SrPtO$_{3}$ [P6$_{3}$22, no. 182] / PBEsol / hole effective mass m$_{h}$* harmonically averaged over directions: 2.106 m₀ / arithmetic mean of the Voigt and Reuss shear moduli: 42.29 GPa / VRH-averaged elastic modulus E: 111.0 GPa / elastic modulus C$_{11}$: 121.3 GPa / elastic modulus C$_{12}$: 68.35 GPa / elastic modulus C$_{13}$: 65.52 GPa
BaYCu2Ge2 [P-3m1] / OFR2 / DOS within ~0.2 eV of E$_{F}$: 0.473 states/eV per atom